crystal	system	theory	remark	result
TiN(111) ending in a complete oxygen layer at the would-be nitrogen sites, with every third O atom bonded to H	reaction O-H* + Mo(C6H6)2 → O-Mo(C6H6)(C6H6·H)*, in-plane cell area 0.93 nm²	RPBE//r2SCAN+rVV10	r2SCAN+rVV10 missed its lab check on barriers; a lower path may exist; the path was followed in a higher electronic state	ΔE‡ (from the adsorbed state) 2.39 eV
disordered RuO<sub>2</sub> on Ru(0001) with an OH density of 3.8 nm⁻² (ruthenium native-oxide model)	reaction C3H9Si* + H2O → C3H10OSi + H* at a full inhibitor layer of (dimethylamino)trimethylsilane (bound by SiMe3(NMe2) + H* → SiC3H9* + C2H7N; 2.5 per nm²), in-plane cell area 1.57 nm²	r2SCAN+rVV10	this method missed its lab check on layers' densities and losses; a higher saddle may lie on the way; a lower path may exist; one patch of a glass that a learned potential made	ΔE‡ (from the adsorbed state) 2.06 eV; ΔE<sub>TS</sub> (vs. separated reactants) 1.11 eV
amorphous HfO2 with 6.7 OH per nm², carrying the product of Ru(tmm)(CO)3 → Ru(tmm)(CO)2* + CO	reaction Ru(tmm)(CO)2* + H2 → RuH(CO)2(tmm·H)* (and then RuC6H8O2 leaves to the gas), 1.19 nm² cell	r2SCAN+rVV10	not checked against measurements; one patch of a glass that a learned potential made	ΔE‡ (from the adsorbed state) 0.75 eV; ΔE<sub>TS</sub> (vs. separated reactants) 0.62 eV; ΔE, separated reactants → adsorbed products, annealed surface -0.72 eV; annealed-surface reaction energy, separated reactants to separated products 0.10 eV; energy of desorption of the volatile product 0.82 eV
F/NH-terminated amorphous Si<sub>3</sub>N<sub>4</sub> (4.3 F nm⁻², 4.3 NH nm⁻²)	reaction Ru(PhEt)(Et-chd) → Ru(PhEt)* + Et-chd (Ru(PhEt)(Et-chd) = (1-ethyl-1,4-cyclohexadiene)(ethylbenzene)ruthenium), in-plane cell area 1.16 nm²	ωB97M-V//r2SCAN+rVV10	r2SCAN+rVV10 missed its lab check on barriers; a higher saddle may lie on the way; a lower path may exist; an approximate top, which may be no true saddle; crowded by its periodic images; its edge-sharing tetrahedra may be unusually reactive; one patch of a glass that a learned potential made; the slab has a lower form	ΔE‡ (from the adsorbed state) 2.09 eV